DFT results

With r²SCAN with HSE06 band edges, we obtain for N_O in Ba₄Ga₂O₇ (barium gallium oxide) in P2₁/c (site 2a at 0 0 0, in the growth that favours it most) a midgap formation energy of 1.49 eV.
Calculations on W_Ta in lithiowodginite (LiO₈Ta₃) (site 4e at 0 0.67 0.25) with r²SCAN with HSE06 band edges yield a number of unpaired electrons (q = +1) of 0.00, a number of unpaired electrons (q = 0) of 1, a number of unpaired electrons (q = -1) of 2 and a number of unpaired electrons (q = -2) of 3.